Simulation summary

With DFT (r2SCAN), we obtain for cobalt ditelluride (Pbcn, No. 60) a shear modulus of 47 GPa and a Young's modulus of 117 GPa.
With hybrid DFT (HSE06), we obtain for CrAsO4 (Pnma) (remark: the magnetic order is undecided) a net moment of 0.00 μB per atom.
As measured, CaF2 (Fm-3m) has an ionisation energy of 11.96 eV (printed as work function, counted from valence band top). Calculations on the (011) surface of PbCl2-type calcium fluoride with r2SCAN+rVV10 yield an ionization potential of 8.38 eV.
With r2SCAN+rVV10, we obtain for AgMgPS4 (Pc, No. 7) an energy of formation of -0.65 eV per atom.
With DFT (r2SCAN), we obtain for the (110) surface of AcNiC2 (Pmc21, No. 26) (treated as non-magnetic) a work function of 2.43 eV.
Calculations on FeGaAlSe4 (I-4) with DFT (r2SCAN) yield a volume of 24.4 Å³ per atom.
Calculations on MgNiCuSn (F-43m) with hybrid DFT (HSE06) yield an energy of formation of -0.23 eV per atom.
With hybrid DFT (HSE06), we obtain for Li10BaLa4Al4SiO20 (Cm) a theoretical band gap of 6.39 eV.
With hybrid DFT (HSE06), we obtain for BaSrNdAlSe5 (Fmmm, No. 69) (remark: 4f levels left out) a theoretical least direct gap of 1.86 eV and a theoretical band gap with spin-orbit coupling of 1.85 eV.
Calculations on Ga32As7P24Cl (P-43m, No. 215) with DFT (r2SCAN) yield a volume of 20.9 Å³ per atom.
With DFT (r2SCAN), we obtain for KF (F-43m) a net moment of 0.00 μB per atom.
With r2SCAN+rVV10, we obtain for the (011) surface of Ge2SiO6 (Ibam) a semilocal electron affinity of 3.60 eV and a semilocal ionisation energy of 8.23 eV.
With DFT (r2SCAN), we obtain for V4Cr2Tc3 (P-3m1, No. 164) a volume of 13.4 Å³ per atom.
With DFT (r2SCAN), we obtain for HfGe (Pnma, No. 62) a volume of 18.1 Å³ per atom.
Calculations on Mg3NiO4 (Pm-3m, No. 221) with r2SCAN+U yield a volume of 9.3 Å³ per atom.
With HSEsol, we obtain for Sr2La2NiO7 (C2, No. 5) a theoretical band gap of 3.38 eV.
With r2SCAN+rVV10, we obtain for magnesium oxide (Fm-3m, No. 225) a hole mass in the lightest direction of 2.22 mₑ, a hole mass in the heaviest direction of 2.22 mₑ, a distance from the holes' edge to the other spin's of 0.00 eV and a holes' distance to the next band at their edge of 0.00 eV.
Calculations on MgPdTe (F-43m, No. 216) with DFT (PBEsol) yield an energy of formation of -0.69 eV per atom.
With r2SCAN+rVV10, we obtain for Ba3Ge4Te (I4/mcm, No. 140) a net moment of 0.00 μB per atom.
With DFT (r2SCAN), we obtain for RbNa2CaPd6B2 (P6/mmm) a shear modulus of 27 GPa and a Young's modulus of 71 GPa.
Calculations on La6Nd4Ir23 (C2/m, No. 12) with DFT (r2SCAN) (remark: 4f moments left out) yield a net moment of 0.00 μB per atom.
Calculations on RuAsP3 (P1, No. 1) with r2SCAN+rVV10 yield a density of 5.47 g/cm³, an energy above competing phases of 51 meV/atom and a cohesive energy of 4.52 eV/atom.
With r2SCANh, we obtain for Mn11GaGe11O33(BO3) (P1, No. 1) a density of 4.97 g/cm³ and an energy above competing phases of 24 meV/atom.
With DFT (r2SCAN), we obtain for ZrNbRu2 (Fm-3m, No. 225) (remark: the magnetic order is undecided) a largest atomic moment of 0.18 μB, a magnetisation of 0.05 T, a size of the spin polarisation at Fermi level of 41 % and a lead of parallel spins over the best other order of 1 meV per magnetic atom.